LAK on r²SCAN geometries predicts that an O atom (bonded to 4 In; 2.99 Å from the defect) at an O vacancy (charge +2; the missing O was bonded to 4 In; nearest metals In at 2.1 Å, In at 2.3 Å, In at 2.6 Å, In at 2.7 Å and In at 3.3 Å) in amorphous In2O3 (remark: such values missed their lab check; a learned potential made the glass) has a ¹⁷O quadrupolar coupling constant C_Q of -2.50 MHz.

HSE06 on r²SCAN geometries predicts that an O atom (bonded to 3 Ga; 2.72 Å from the defect) at interstitial H (charge -1; as H on metal; nearest metals Ga at 1.6 Å, Ga at 3.3 Å, Ga at 3.4 Å, Ga at 3.5 Å and Ga at 3.5 Å) in amorphous Ga-Zn mixed oxide with a molar Ga-to-Zn ratio of 2:1 (remark: such values missed their lab check; a learned potential made the glass; usually not the lowest form at this charge) has a ¹⁷O quadrupolar coupling constant C_Q of 6.47 MHz.

DFT (r2SCAN) gives an O atom (bonded to 3 In and 1 Zn; 3.39 Å from the defect) at an O vacancy with one H 3.3 Å away (charge -1; as H on metal; the missing O was bonded to 3 In and 1 Zn; the metals nearest to the vacant site are In at 1.7 Å, In at 2.1 Å, In at 2.5 Å, In at 2.7 Å and Zn at 3.7 Å) in amorphous In-Ga-Zn oxide (In:Ga:Zn = 3:1:2) (remark: such values missed their lab check; a learned potential made the glass; it may ionize in a larger cell; metals trap two of the electrons, and in HSE06 such forms are almost never as stable as charge +1) a ¹⁷O quadrupolar coupling constant C_Q of 2.68 MHz and an EFG tensor asymmetry of 0.63.

LAK on r²SCAN geometries gives an O atom (bonded to 1 In and 2 Ga; 3.47 Å from the defect) at an O vacancy holding two H (charge +2; as one H on metal and a hydroxyl; the missing O was bonded to 1 In, 1 Ga and 1 Zn; nearest metals Zn at 1.9 Å, Ga at 1.9 Å, In at 2.3 Å, Ga at 3.3 Å and In at 3.7 Å) in a-InGaZnO (In:Ga:Zn = 3:2:1) (remark: such values missed their lab check; a learned potential made the glass) a ¹⁷O quadrupolar coupling constant C_Q of 5.09 MHz.

LAK on r²SCAN geometries predicts that an O atom (bonded to 1 Ga and 3 Zn; 3.92 Å from the defect) at an O vacancy (charge 0; the missing O was bonded to 1 Ga and 2 Zn; nearest metals Ga at 1.5 Å, Zn at 1.6 Å, Zn at 1.7 Å, Zn at 3.5 Å and Zn at 3.6 Å) in amorphous Ga-Zn mixed oxide with a molar Ga-to-Zn ratio of 1:1 (remark: such values missed their lab check; a learned potential made the glass) has a ¹⁷O quadrupolar coupling constant C_Q of -2.39 MHz.

DFT (r2SCAN) predicts that an O atom (bonded to 3 In and 1 Zn; 3.04 Å from the defect) at an O vacancy holding two H (charge 0; as two H on metals; the missing O was bonded to 2 In and 2 Zn; nearest metals Zn at 2.0 Å, In at 2.1 Å, Zn at 2.5 Å, In at 2.7 Å and In at 3.4 Å) in amorphous In-Zn oxide (In:Zn = 1:1) (remark: such values missed their lab check; a learned potential made the glass; the structure isn't a minimum in HSE06) has a ¹⁷O quadrupolar coupling constant C_Q of -2.05 MHz and an EFG tensor asymmetry of 0.45.

DFT (r2SCAN) predicts that an O atom (bonded to 1 In and 2 Ga; 3.83 Å from the defect) at interstitial H (charge -1; as H on metal; nearest metals Ga at 1.6 Å, Ga at 2.1 Å, In at 3.1 Å, Ga at 3.3 Å and Ga at 3.4 Å) in a-InGaZnO (In:Ga:Zn = 1:4:1) (remark: such values missed their lab check; a learned potential made the glass; usually not the lowest form at this charge; includes a lasting rearrangement of the glass) has a ¹⁷O quadrupolar coupling constant C_Q of 6.19 MHz and an EFG tensor asymmetry of 0.44.

LAK on r²SCAN geometries predicts that an O atom (bonded to 3 In and 1 Ga; 3.55 Å from the defect) at interstitial H (charge -1; as a hydroxyl; nearest metals Ga at 2.4 Å, In at 2.6 Å, Ga at 2.8 Å, In at 3.0 Å and In at 3.1 Å) in amorphous In-Ga mixed oxide with a molar In-to-Ga ratio of 2:1 (remark: such values missed their lab check; a learned potential made the glass; metals trap two of the electrons, and in HSE06 such forms are almost never as stable as charge +1) has a ¹⁷O quadrupolar coupling constant C_Q of -2.01 MHz.

HSE06 on r²SCAN geometries predicts that an O atom (neighbours Zn at 1.82 Å (which has 3 O), Zn at 1.98 Å (4 O), Zn at 2.03 Å (4 O), Zn at 2.03 Å (4 O); 3.03 Å from the defect) at an O vacancy (charge +2; the missing O was bonded to 5 Zn; nearest metals Zn at 2.3 Å, Zn at 2.3 Å, Zn at 2.4 Å, Zn at 2.6 Å and Zn at 2.7 Å) in amorphous Ga-Zn mixed oxide with a molar Ga-to-Zn ratio of 1:5 (remark: such values missed their lab check; a learned potential made the glass; includes a lasting rearrangement of the glass) has a ¹⁷O quadrupolar coupling constant C_Q of 3.27 MHz and an EFG tensor asymmetry of 0.23.

HSE06 on r²SCAN geometries predicts that an O atom (bonded to 1 In and 2 Ga; 3.28 Å from the defect) at interstitial H (charge -1; as a hydroxyl; nearest metals Ga at 2.3 Å, Ga at 2.6 Å, In at 2.6 Å, In at 2.9 Å and Ga at 3.1 Å) in amorphous In-Ga oxide (In:Ga = 1:1) (remark: such values missed their lab check; a learned potential made the glass; metals trap two of the electrons, and in HSE06 such forms are almost never as stable as charge +1; includes a lasting rearrangement of the glass) has a ¹⁷O quadrupolar coupling constant C_Q of 6.74 MHz.

LAK on r²SCAN geometries gives an O atom (bonded to 3 In and 1 Zn; 2.68 Å from the defect) at interstitial H (charge -1; as H on metal; nearest metals In at 1.9 Å, In at 2.1 Å, Zn at 2.7 Å, Zn at 2.9 Å and In at 3.1 Å) in a-InGaZnO (In:Ga:Zn = 5:1:6) (remark: such values missed their lab check; a learned potential made the glass; usually not the lowest form at this charge) a ¹⁷O quadrupolar coupling constant C_Q of -1.11 MHz.

DFT (r2SCAN) gives an O atom (bonded to 1 In, 1 Ga and 1 Zn; 2.72 Å from the defect) at interstitial H (charge +1; as a hydroxyl; nearest metals Ga at 2.4 Å, Zn at 2.6 Å, In at 2.7 Å, Ga at 3.2 Å and Zn at 3.3 Å) in amorphous InGaZnO4 of low density (4.75 g/cm³) (remark: such values missed their lab check; a learned potential made the glass; includes a lasting rearrangement of the glass) a ¹⁷O quadrupolar coupling constant C_Q of 5.11 MHz and an EFG tensor asymmetry of 0.66.

DFT (r2SCAN) gives an O atom (bonded to 3 Ga; 3.81 Å from the defect) at an O vacancy (charge 0; the missing O was bonded to 2 Ga and 1 Zn; nearest metals Zn at 1.5 Å, Ga at 1.9 Å, Ga at 2.4 Å, Ga at 2.9 Å and Zn at 3.2 Å) in amorphous Ga-Zn mixed oxide with a molar Ga-to-Zn ratio of 1:2 (remark: such values missed their lab check; a learned potential made the glass; includes a lasting rearrangement of the glass) a ¹⁷O quadrupolar coupling constant C_Q of 4.50 MHz and an EFG tensor asymmetry of 0.37.

HSE06 on r²SCAN geometries predicts that an O atom (bonded to 1 In and 3 Zn; 3.32 Å from the defect) at interstitial H (charge +1; as a hydroxyl; nearest metals Zn at 2.3 Å, Zn at 2.4 Å, In at 2.7 Å, Zn at 2.9 Å and Zn at 3.2 Å) in amorphous In-Zn mixed oxide with a molar In-to-Zn ratio of 1:3 (remark: such values missed their lab check; a learned potential made the glass; includes a lasting rearrangement of the glass) has a ¹⁷O quadrupolar coupling constant C_Q of -2.58 MHz.

DFT (r2SCAN) gives an O atom (bonded to 4 Zn; 3.77 Å from the defect) at interstitial H (charge +1; as a hydroxyl; nearest metals Zn at 2.5 Å, Zn at 2.5 Å, Zn at 2.6 Å, In at 2.7 Å and In at 3.2 Å) in amorphous In-Ga-Zn oxide (In:Ga:Zn = 2:1:3) (remark: such values missed their lab check; a learned potential made the glass; includes a lasting rearrangement of the glass) a ¹⁷O quadrupolar coupling constant C_Q of 1.36 MHz and an EFG tensor asymmetry of 0.71.

DFT (r2SCAN) gives an O atom (bonded to 3 Ga; 3.29 Å from the defect) at an O vacancy (charge +2; the missing O was bonded to 3 Ga; nearest metals Ga at 1.6 Å, Ga at 2.1 Å, Ga at 2.2 Å, Ga at 3.1 Å and Ga at 3.3 Å) in Ga2O3 (amorphous) (remark: such values missed their lab check; a learned potential made the glass; includes a lasting rearrangement of the glass) a ¹⁷O quadrupolar coupling constant C_Q of 3.62 MHz and an EFG tensor asymmetry of 0.75.